Simulation summary

formula	symmetry	method	result	experiment
tetragonal CuCd2GaSe4	I-4, #82	HSE06	calculated E_g^dir 1.225 eV	-
tetragonal Pt2RhAl	P4/mmm, #123	HSE06	enthalpy of formation -0.78 eV/atom	-
orthorhombic WMnO4	Cmmm, #65	r²SCAN	density of electronic states g(E) within roughly 0.4 eV on either side of the Fermi level 0.275 states/eV per atom; Γ-point frequency of the computational cell's topmost phonon branch 784.1 cm⁻¹; maximum local spin moment 4.015 μB	WMnO4 (P2/c): ordered moment 4.42 μB (for Mn)
orthorhombic Mg3STe2	Imm2, #44	GGA-PBEsol	enthalpy of formation -1.00 eV/atom	-